DFT results

hybrid DFT (HSE06) run on rock-salt CdTe (No. 225), -0.8% [001] uniaxial strain finished: DOS within ~0.2 eV of E_F = 0.320 states/eV per atom, average Fermi velocity = 5.204 10⁵ m/s, strain energy per atom = 0.520 meV per atom, σ (uniaxial, tension positive) = -0.630 GPa
DFT (r2SCAN) run on BaPd2AsSb (No. 139) finished: cell parameter a = 4.666 Å, lattice parameter c = 21.20 Å, density = 7.872 g/cc, nearest-neighbor distance averaged over all atoms = 2.816 Å, shortest bond length from Sb to its first coordination sphere = 2.769 Å, maximum first-shell Sb–neighbour separation r_max = 2.985 Å